r²SCAN ΔSCF on r²SCAN+rVV10 geometries run on bare Ru(0001), surface Ru atom (bonded to 9 Ru, and to N and Al of the adsorbate; 0.1 Å above the adsorbate-free surface's top heavy atom; one of 3 alike) beside intact adsorbed Al(NMe2)3, coverage 0.99 per nm² (remark: its lab check passed, but had no case like this) finished: Ru 3d5/2 core-level binding energy relative to EF (calibrated against one experimental peak) = 279.79 eV, Ru 3d5/2 CLS relative to the substrate component = -0.21 eV, initial-state component of the Ru 3d5/2 binding energy shift with respect to the substrate line = -0.21 eV, Ru 3d5/2 final-state shift vs. the substrate line = 0.00 eV